Computed values

With PBEsol, we obtain for TaNb3Ni8Cu4 (Fmm2) a mean atomic volume of 12 A^3/atom.
Calculations on a Vac_Sn⁰ center in Li2MnSnSe4 (I-4, no. 82) (periodic cell with 32 atoms) with PBEsol+DMFT yield a maximum long-time d-shell magnetic moment in the paramagnetic phase of 4.692 μB and a max. d-shell μ_inst of 4.727 μB.
Calculations on SrNiCuSi (P-6m2, no. 187) with LDA yield a density of states within about 0.4 eV of the Fermi energy of 0.500 states/eV per atom.
Calculations on a Va_O⁰ center (next to 2 Al and 1 V) in AlVO4 (P2/c, no. 13) (periodic cell with 24 atoms) with HSE06 yield a calculated widest band gap in the vicinity of the Fermi level of 2.273 eV, a calculated highest occupied to lowest unoccupied eigenvalue gap of 2.273 eV, a cell spin magnetic moment of 2 μB and a highest spin moment of any atom of 0.815 μB.
With r²SCAN, we obtain for a Zn_Al center in Rh2O3(II)-type Al2O3 (1 out of 16) a substitution energy of 6.1 eV.
Calculations on a neutral Fe vacancy in FeSeS (P21/c) (24-atom cell, from the pure elements) with LDA (remark: doubtful: it includes the strain energy of another functional's geometry) yield an E_form of 2.6 eV.
Calculations on the (110) surface of Hf2Zr3C2N3 (I4/mmm) (9.2 Å film) with PET-OMat-S (machine-learned potential) yield a surface formation energy of 1.3 J/m².
Calculations on Ti3Zn2Ga (P4/mmm, no. 123) with r²SCAN yield an E_f of -0.3 eV/atom.
With HSE06, we obtain for Li6BiSb (C2/m, no. 12) (remark: doubtful: it includes the strain energy of another functional's geometry) a ΔH_mix relative to Li3Bi (P63/mmc) and Li3Sb (P63/mmc) of 1.048 meV/atom.
With r²SCAN, we obtain for the (100) face of V3Ru5 (Pbam, no. 55) (slab thickness = 13.0 Å) a surface formation energy of 3.2 J/m².
Calculations on L12 TiAl3 with EAM (force field) yield a mean atomic volume of 17 A^3/atom.
Calculations on an Al_Ga⁰ center (site 2 of 3) in InGa3AlP5 (P1, no. 1) (40-atom simulation cell, with respect to the elemental phases) with MACE-MPA-0+D3(BJ) (machine-learned potential) yield an E_form of -0.3 eV.
With r²SCAN, we obtain for an isolated sheet of CoSe (R-3m, no. 166) (2L) an electron work function of 4.5 eV.
Calculations on the (11-20) face of In3Al2N4As (R3m, no. 160) (slab thickness = 3.5 Å) with SCAN+rVV10 (remark: doubtful: it includes the strain energy of another functional's geometry) yield a surface formation energy of 0.9 J/m².
Calculations on a neutral Ga vacancy (site 6 of 6) in Ga3AlP4 (P3m1) (48-atom cell) with r²SCAN yield an average outward movement of the atoms coordinating the defect site of -0.097 angstrom and a largest atomic shift in the host crystal of 0.142 angstrom.
Calculations on the (001) face of Lu5Ir2 (C2/c, no. 15) (slab thickness = 10.4 Å) with MACE-MPA-0 (machine-learned potential) yield a surface formation energy of 1.2 J/m².
Calculations on Mg6Ir2Rh (P-3m1) with PET-OMAD-S (machine-learned potential) yield a softest optical mode frequency at q = 0 (negative if unstable) of 65.18 1/cm.
With GLLB-SC, we obtain for Sc2C3N6 (C2/m, no. 12) (remark: doubtful) a hole effective mass (harmonic mean over directions) of 1.443 m0.
Calculations on a Sc_Pd center (site 1 of 2) in D022 NbPd3 (1 out of 27) with r²SCAN yield an a-axis length of 3.924 angstrom, a lattice constant c of 8.019 angstrom, a mean distance between the dopant and its 12 nearest neighbours of 2.828 angstrom and a ΔV_atom/V_atom of 1.101 %.
Calculations on a (100) film of TiIrAu (about 13 Å thick (on the ordered crystal's own axes), with Cu for the outermost Au) with r²SCAN yield an electron work function of 4.6 eV.
With HSE06, we obtain for Pu2O2ICl (P4mm, no. 99) (remark: doubtful: it includes the strain energy of another functional's geometry) a ΔH_mix relative to PuOCl (P4/nmm) and PuOI (P4/nmm) of 56.87 meV/atom.
With BEEF-vdW, we obtain for RbCuF3 (P4/mbm, no. 127) a density of states within about 0.4 eV of the Fermi energy of 0.296 states/eV per atom.
With PBEsol, we obtain for a thin (100)-oriented layer of YPd2Au8 (thickness: approx. 7 Å, indexing: ordered cell, substitution: Cu for outermost Au) an avg. NN distance rNN of 2.685 angstrom, a geometric thickness (center to center of the outermost atoms) of 5.928 angstrom and a distance from a substituent to the closest unsubstituted atom of the slab of 2.636 angstrom.
With HSE06, we obtain for a Vac_As⁰ center (site 3 of 5) in InAl7P3As5 (Cm, no. 8) (periodic cell with 48 atoms) a calculated widest band gap in the vicinity of the Fermi level of 0.817 eV, a calculated highest occupied to lowest unoccupied eigenvalue gap of 0.597 eV, a cell spin magnetic moment of 1 μB and a highest spin moment of any atom of 0.085 μB.